formula  space group  system  measured  method  remark  result
CaN2  I4/mmm  B substituting for N, 1 in 16  -  PET-OMAD-S (machine-learned potential)  -  substitutional energy 0.46 eV
ordered Mg0.75Zn0.25S  P4/mmm, #123  (110) surface, 12.7 Å thick film  -  MACE-MPA-0 (machine-learned potential)  -  surface energy 0.35 J/m²
Au1 Ru7  C2/m, #12  near configuration  -  GFN1-xTB (tight binding)  -  pair interaction energy (negative = attractive) 0.144 eV
Cd4 S1 Se1 Te2  Pm, #6  antimony on the sulfur site (SbS), on 1 of 4 sublattice sites  -  DFT (r2SCAN)  doubtful  total magnetic moment per cell 0.500 μB; maximum site-projected spin moment 0.091 μB
Hf3 N4 Nb1  Pm-3m, #221  -  -  DFT-PBE  -  a 4.507 Å
Cd1 Hg2 Te3  C2, #5  copper on the mercury site (CuHg), on 1 of 8 sublattice sites  -  DFT-PBEsol  doubtful: it includes the strain energy of another functional's geometry  substitutional energy 0.69 eV
O4 Ti1 W1  Pmma, #51  (100) surface, 3.9 Å thick film  -  DFT (LDA)  -  electronic DOS in a window of about ±0.2 eV centered on the Fermi energy 0.209 states/eV per atom
Ru  Fm-3m  (111) surface, 19.6 Å film  Ru (P63/mmc): work function = 4.52 eV (mean of literature values, surface cleanliness less certain)  r2SCAN+rVV10  -  electron work function 5.05 eV